HSE06 run on Ru2W2CN in I-4m2 finished: density of states within about 0.2 eV of the Fermi energy = 0.694 states/eV per atom
HSE06 run on Mg2V2Zr in I4/mmm, No. 139 (remark: not the ground state; doubtful) finished: density of states within about 0.2 eV of the Fermi energy = 0.616 states/eV per atom